Crystal & System & Theory & Remark & Decadic logarithm of the 200 °C rate coefficient in s⁻¹ & Decadic logarithm of the 300 °C rate coefficient in s⁻¹ & Decadic logarithm of the 400 °C rate coefficient in s⁻¹ \\
\hline
inward migration of nitrogen at the stepped (211) surface of rhodium & most weakly bound N adatom at a coverage of 5.6 atoms/nm² (4 per cell), the rest remaining adsorbed, from its most stable surface site to its most stable subsurface site within 2.15 Å of the surface & BEEF-vdW + harmonic transition-state theory on rescaled rev-vdW-DF2 geometries and vibrations & not checked against measurements; metastable, as a structure with two adatoms bonded lies lower & 3.1 & 4.7 & 5.9 \\
inward hopping of S at the Ru (0001) facet & S coverage 1.7 nm⁻², inward, lowest-energy surface site → lowest-energy site at 2.15–4.3 Å depth & BEEF-vdW + harmonic transition-state theory on rescaled rev-vdW-DF2 geometries and vibrations & not checked against measurements; the saddle leads to a state with a displaced host atom & -56.3 & -44.3 & -35.9 \\